## ordered MgScAl₀.₅Ga₀.₅O₄ (space group Pm)
r2SCAN+rVV10 results
remark: doubtful: it includes the strain energy of another functional's geometry
formation energy referenced to the R3m phases of MgScGaO₄ and MgScAlO₄: -0.700 meV/atom